Calculated properties

Compound, Symmetry, System, Method, Mean density of states in a window of roughly ±0.4 eV centred on EF [states/eV per atom], E_strained − E_unstrained [meV atom⁻¹], Uniaxial normal stress (compression negative) [GPa]
Pd₁₀YNa, P6/mmm, uniaxially strained by +0.8% along [0001], DFT-PBEsol, 0.826, 0.700, 1.630